Computed values

HSE run on SrMgZnGe2 (I-4m2), (100) surface, 6.6 Å film (remark: doubtful) finished: electronic DOS in a window of about ±0.2 eV centered on the Fermi energy = 0.377 states/eV per atom
PBEsol+DMFT run on orthorhombic RuBC (Amm2) finished: maximum long-time d-shell magnetic moment in the paramagnetic phase = 0.251 μ_B, maximum equal-time d-shell moment = 1.633 μ_B, quasi-particle mass in units of the bare band mass = 1.270
HSE run on wurtz-stannite copper zinc silicon sulfide, Cr on the Zn site (Cr_Zn), substituted fraction x = 1/4 (remark: doubtful) finished: calculated largest spacing between adjacent energy levels near the Fermi level = 1.532 eV [lab value: undoped Cu2ZnSiS4 (orthorhombic, wurtzite-derived, Pmn21): band gap 3.25 eV]
r²SCAN run on (010) monoclinic Rb4Au2O surface (C2/m), film 4.3 angstroms in thickness finished: valence band maximum below the vacuum level = 2.33 eV
r²SCAN run on tetragonal BaSr3S4 (P4/mmm), neutral vacancy on the Sr sublattice (V_Sr) (site 1 of 2), periodic cell with 32 atoms (remark: doubtful: the moment doesn't fit the electron count, so bands are partly filled on this k-mesh) finished: cell spin magnetic moment = 1.78 μ_B, largest local spin magnetic moment μ_spin = 0.240 μ_B
PBE0 run on α-magnesium orthosilicate finished: calculated band-gap energy = 7.46 eV [lab value: band gap 7.8 eV (forsterite)]
GGA-PBEsol run on (110) tetragonal aluminum monoxycarbide surface (I-42d), film 6.2 angstroms in thickness finished: electron affinity (EA) = 4.04 eV
HSE03 run on MnIr8 (I4/mmm), neutral Ir vacancy (next to 11 Ir and 1 Mn), 27-atom cell (remark: doubtful) finished: cell spin magnetic moment = 2.784 μ_B
GGA-PBEsol run on Co2Ge3O8 (C2/m), (100) surface, 14.3 Å film (remark: doubtful: two programs disagree under PBEsol) finished: calculated band-gap energy = 0.00 eV
r²SCAN run on monoclinic CdMg4ZnO6 (Cm), neutral Cd interstitial (Cd_i), periodic cell with 36 atoms finished: largest atomic shift in the host crystal = 2.091 Å
OFR2 run on orthorhombic Y5Si3 (Fmmm), Ga on the Si site (Ga_Si) (10-fold site), substituted fraction x = 1/12 (remark: doubtful: it includes the strain energy of another functional's geometry) finished: ΔE_sub = 0.17 eV
TASK run on monoclinic lanthanum vanadate, Er on the vanadium site (Er_V), substituted fraction x = 1/4 finished: cell spin magnetic moment = 5 μ_B, largest local spin magnetic moment μ_spin = 3.034 μ_B
revPBE0 run on orthorhombic CsTe (Pbam), Bi on the Te site (Bi_Te), substituted fraction x = 1/16 finished: calculated largest spacing between adjacent energy levels near the Fermi level = 1.567 eV, calculated energy of the lowest unoccupied state relative to the highest occupied state = 1.567 eV, cell spin magnetic moment = 1 μ_B, largest local spin magnetic moment μ_spin = 0.317 μ_B
r²SCAN run on orthorhombic Ba3SrSb4O14 (Amm2) finished: density = 6.202 g/cc, average nearest-neighbour interatomic distance = 2.081 Å, lattice parameter along the a axis = 5.801 Å, length of lattice vector b = 4.038 Å, unit cell dimension c = 27.67 Å, Sr–neighbour distance averaged over the 6 closest atoms = 2.548 Å
GGA-PBEsol run on LiAlO2 (I41/amd), (110) surface, 8.2 Å film finished: surface energy σ = 2.06 J/m^2
HSE run on rhombohedral Sc6ReO12 (R-3), neutral He interstitial defect (He_i), periodic cell with 38 atoms finished: calculated largest spacing between adjacent energy levels near the Fermi level = 1.809 eV, calculated energy of the lowest unoccupied state relative to the highest occupied state = 1.596 eV, cell spin magnetic moment = 2 μ_B, largest local spin magnetic moment μ_spin = 0.544 μ_B
N12 run on Rh5AuIn4 (P4/mmm), Pd substituting for Rh (next to 8 In and 6 Rh), 1 in 20 (remark: doubtful: it includes the strain energy of another functional's geometry) finished: ΔE_sub = -0.09 eV
HSE run on (11-20) rhombohedral LaIrAs2 surface (R-3m), film 4.1 angstroms in thickness (remark: doubtful: it includes the strain energy of another functional's geometry) finished: surface energy σ = 1.15 J/m^2
DFT-LDA run on triclinic CaGe2O5, Re on the Ge site (Re_Ge) (site 1 of 3), substituted fraction x = 1/8 finished: cell spin magnetic moment = 2.99 μ_B, largest local spin magnetic moment μ_spin = 2.090 μ_B
LAK run on triclinic Al6PAsSb4 (P1), neutral P interstitial (P_i), periodic cell with 48 atoms finished: cell spin magnetic moment = 1 μ_B, largest local spin magnetic moment μ_spin = 0.305 μ_B
r2SCAN+rVV10 run on monoclinic Al5As2Sb3 (Cm), Sn on the Sb site (Sn_Sb) (site 2 of 2), substituted fraction x = 1/9 (remark: doubtful) finished: cell spin magnetic moment = 0.000 μ_B, largest local spin magnetic moment μ_spin = 0.000 μ_B
HSE12s run on (100) monoclinic Pt7Ag5 surface (P2/m), film 5.9 angstroms in thickness finished: E_vac − EF = 5.16 eV
DFT-LDA run on (11-20) rhombohedral Ga5NP3As surface (R3m), film 5.6 angstroms in thickness (remark: doubtful: it includes the strain energy of another functional's geometry) finished: surface energy σ = 0.86 J/m^2
M06-2X run on monoclinic Ga6AlSb7 (Cm) finished: calculated largest spacing between adjacent energy levels near the Fermi level = 3.239 eV, calculated energy of the lowest unoccupied state relative to the highest occupied state = 3.239 eV